Calculated properties

formula & space group & theory & result \\
\hline
Cu$_2$GeSTe$_2$ & #44 & r2SCAN & N(E$_F$) with SOC 0.19 per eV per atom \\
Ba$_2$Bi$_4$In$_3$ & #64 & r²SCAN+rVV10 & N(E$_F$) with SOC 0.46 per eV per atom \\
Sn$_3$V$_{12}$Zn & #47 & r2SCAN & N(E$_F$) with SOC 0.54 per eV per atom \\
CaLaTe$_2$ & #166 & r²SCAN+rVV10 & N(E$_F$) with SOC 0.47 per eV per atom \\
HfSe$_4$Zr$_2$ & #12 & r2SCAN & N(E$_F$) with SOC 0.38 per eV per atom \\
B$_3$Ir$_2$ & #12 & r2SCAN & N(E$_F$) with SOC 0.28 per eV per atom; cohesive energy including spin-orbit coupling 6.36 eV/atom \\
O$_8$SbSrV$_2$ & #12 & r²SCAN+U & N(E$_F$) with SOC 0.22 per eV per atom \\
PaPuRb$_2$Se$_4$ & #10 & r²SCAN+rVV10 & N(E$_F$) with SOC 0.64 per eV per atom \\
Ga$_5$PtZr & #123 & r2SCAN & N(E$_F$) with SOC 0.37 per eV per atom \\
Sc4MgIr2Zn & R-3m & r2SCAN & N(E$_F$) with SOC 0.61 per eV per atom; cohesive energy including spin-orbit coupling 4.70 eV/atom \\
MgZn2-type ErOs$_2$ & - & r2SCAN & N(E$_F$) with SOC 0.97 per eV per atom \\
CoRhIr4 & Cmc21 & r2SCAN & N(E$_F$) with SOC 0.95 per eV per atom; cohesive energy including spin-orbit coupling 5.88 eV/atom \\
In$_2$La$_2$NiPt$_3$ & #156 & r2SCAN & N(E$_F$) with SOC 0.51 per eV per atom \\
CaNi$_4$Sn$_2$Sr & #187 & r2SCAN & N(E$_F$) with SOC 0.56 per eV per atom \\
AmNp$_2$O$_6$ & #164 & r2SCAN & N(E$_F$) with SOC 0.81 per eV per atom \\
MoFeIr2 & I4/mmm & r2SCAN & N(E$_F$) with SOC 0.61 per eV per atom \\
Pt$_2$Si$_2$Y & #69 & r2SCAN & N(E$_F$) with SOC 0.37 per eV per atom; cohesive energy including spin-orbit coupling 5.82 eV/atom \\
Cu$_2$HfSi$_4$Ti & #99 & r2SCAN & N(E$_F$) with SOC 0.41 per eV per atom; cohesive energy including spin-orbit coupling 5.08 eV/atom \\
CaIr$_2$NbTa & #119 & r2SCAN & N(E$_F$) with SOC 0.54 per eV per atom; cohesive energy including spin-orbit coupling 6.33 eV/atom \\
Te$_4$VZr$_2$ & #12 & r²SCAN+rVV10 & N(E$_F$) with SOC 0.37 per eV per atom \\
Tl3Ce3SnS8 & R-3m & r²SCAN+rVV10 & N(E$_F$) with SOC 0.79 per eV per atom \\
IrNi$_5$V$_2$ & #55 & r2SCAN & N(E$_F$) with SOC 0.88 per eV per atom; cohesive energy including spin-orbit coupling 5.06 eV/atom \\
Bi$_5$Pt & #8 & r²SCAN+rVV10 & N(E$_F$) with SOC 0.35 per eV per atom \\
Co$_4$CrHf & #216 & r2SCAN & N(E$_F$) with SOC 1.22 per eV per atom; cohesive energy including spin-orbit coupling 4.80 eV/atom \\